Calculated properties

We ran r2SCAN+rVV10 on K2AgInSb2 (space group Ibam, #72) and found that its volumetric mass density is 4.87 g cm⁻³, its cohesive energy of the solid is 2.64 eV per atom and its density of states at the Fermi energy is 0.051 per eV per atom.

When 2H delafossite copper aluminum dioxide (temperature: 600, bands: hse06, doping: 21) is calculated with r2SCAN's bands fitted to HSE06's (with spin-orbit coupling), the band gap Eg used in the calculation (HSE06 including spin–orbit interaction, overlap counted as negative) is 3.49 eV.

When LaBiOSe2(001) surface (space group P4/nmm, #129) is calculated with r2SCAN+rVV10, the specific surface energy is 0.28 J/m^2.

When Sn3Ta4O13 (space group R3m, #160) is calculated with r2SCAN meta-GGA, the atomic volume is 14.9 A^3/atom.

When Cu2In9N8 (space group I-4m2, #119) is calculated with r2SCAN meta-GGA, the calculated VBM–CBM gap is 0.00 eV.

When Te2S (space group C2, #5) (temperature: 600, bands: hse06, carriers: holes, doping: 19) is calculated with AMSET without the carriers' screening of phonons (r2SCAN's bands fitted to HSE06's, with spin-orbit coupling), the relative contribution of polar optical phonons to hole scattering in the pure crystal at 600 K is 46 %, the hole POP scattering rate at 600 K (undoped crystal) is 73.7 per ps and the Seebeck coefficient calculated with AMSET at 600 K and a hole concentration of 10¹⁹ cm⁻³ is 404 uV/K.

When MgIn2GeP4 (space group Pmn21) is calculated with r2SCAN meta-GGA, the atomic volume is 23.9 A^3/atom.

We ran HSE06+D3 on TaW12ReS28 (space group Pm, #6) and found that its calculated direct band gap is 1.64 eV, its calculated band gap including spin-orbit coupling is 1.45 eV, its volumetric mass density is 7.83 g cm⁻³ and its E_compound − E_competing phases is 17 meV/atom.

When hexaindium heptasulfide (space group P21/m, #11) is calculated with HSE06 hybrid DFT (remark: with a gap too narrow to bar tunnelling), the DIBL of the pFET is 83 mV/V and the pMOS SS is 74 mV per decade.

When ZnBe2O3 (space group Imm2, #44) is calculated with HSE06 hybrid DFT, the atomic volume is 8.2 A^3/atom.

We ran r2SCAN meta-GGA on GdB3O6 (space group Cc) and found that its minimum optical phonon frequency at q = 0 is 52 cm⁻¹.

We ran phonons alone in r2SCAN, at 300 K on Zr3Si2 (space group P4/mbm, #127) (spin-orbit: if heavy) and found that its phonon-limited electrical resistivity at room temperature (r2SCAN, including any spin-orbit correction) is 34.14 micro-ohm cm and its electron mean free path λ at room temperature (r2SCAN, with any SOC correction) is 4.7 nm.